According to BEEF-vdW, Ti(Al) in Mo-Al compound MoAl₁₂ (Im3̄) (8.33% Ti) has a density of states N(E) averaged over approximately EF ± 0.4 eV of 0.515 states/eV per atom.